DFT results

[r2SCAN+U] Fe(SeO₄)F in C2/c: electron effective mass = 4.70 m_e
[r2SCAN+rVV10] LaAmI₄ (lanthanum americium iodide) in C2/c: ΔH_f = -1.64 eV per atom
[r2SCAN] CuBeCr₄S₈ (copper beryllium chromium sulfide) in F-43m: shortest Be–S distance = 2.17 Å, shortest Cu–S distance = 2.24 Å, shortest Cr–S distance = 2.37 Å
[r2SCAN+rVV10] C4H3ClO4 in P21/c: chlorine 3p occupation number per atom = 5.0, VBM-referenced center of mass of the occupied Cl 3p partial DOS = -2.51 eV
[r2SCAN] Nd2MgRuO6 in P21/c: opposite-spin valence band edge below the VBM = 0.47 eV, opposite-spin CBM relative to the overall CBM = 1.87 eV
[r2SCAN] La₆CoRh₂Pt intermetallic in R3: Drude plasma energy ħΩ_p = 2.34 eV, root mean square (RMS) electron velocity on the Fermi surface = 2.87 ×10⁵ m/s, ρ_0 × λ = 27.7 ×10⁻¹⁶ Ω m², lowest free-carrier plasma energy = 2.29 eV, ħω_p (max) = 2.44 eV, electrical resistivity times electron mean free path (ρ·λ) for transport along the best axis = 27.0 ×10⁻¹⁶ Ω m²
[r2SCAN] ZrTaC₂ (zirconium tantalum carbide) in P4/mmm: incompressibility = 283 GPa
[r2SCAN+rVV10 shifted to the HSE06 gap] ZnIn₂SnCl₆ (zinc indium tin chloride) in P1: long-wavelength index of refraction = 2.13, optical dielectric constant = 4.55, refractive index at a wavelength of 589 nm = 2.27, birefringence Δn at long wavelengths = 0.131, Δn(589 nm) = 0.206, Abbe's number = 9.4